Simulation summary

Formula & Symmetry & System & Theory & Result \\
\hline
Sb$_{4}$SiO$_{16}$P$_{2}$S & Cm & spin polarisation off & vdW-DF-cx & density 4.37 g/cm³ \\
Ca$_{2}$BiO$_{6}$P & Cmc2$_{1}$ & - & HSE06 & calculated band gap 4.75 eV \\